Computed values

Task: estimate the HSE06 result for Pd2InSb (space group Fm-3m).
Answer: D_calc 10.15 g/cm^3

Task: estimate the r²SCAN result for RbAl2TaO6 (space group R-3).
Answer: D_calc 4.61 g/cm^3, E_hull (compound itself excluded from the hull) 111 meV/atom and cohesion energy 6.26 eV/atom

Task: estimate the r²SCAN result for CsAgZrTe3 (space group Cmcm).
Answer: D_calc 5.77 g/cm^3, E_hull (compound itself excluded from the hull) 33 meV/atom and cohesion energy 3.62 eV/atom

Task: estimate the r2SCAN+rVV10 result for Li8BaCd (space group R3m).
Answer: D_calc 2.00 g/cm^3, cohesion energy 1.68 eV/atom and total DOS at the Fermi energy 0.572 per eV per atom

Task: estimate the r²SCAN result for Cu2AlRhO4 (space group C2/m).
Answer: D_calc 6.18 g/cm^3, E_hull (compound itself excluded from the hull) 2 meV/atom and cohesion energy 5.07 eV/atom

Q: What does r²SCAN give for ScRh2Sb (space group I4/mmm)?
A: The D_calc is 9.41 g/cm^3, the E_hull (compound itself excluded from the hull) is 25 meV/atom, the cohesion energy is 5.23 eV/atom and the total DOS at the Fermi energy is 0.37 per eV per atom.

Task: estimate the r²SCAN result for ordered Ge0.5Si0.5 (space group Pmma).
Answer: D_calc 3.91 g/cm^3, E_hull (compound itself excluded from the hull) 10 meV/atom and cohesion energy 4.26 eV/atom

Q: What does r2SCAN+rVV10 give for Tl2Mg3Cl6 (space group P-3m1)?
A: The D_calc is 4.31 g/cm^3, the E_hull (compound itself excluded from the hull) is 59 meV/atom, the cohesion energy is 3.40 eV/atom and the total DOS at the Fermi energy is 0.17 per eV per atom.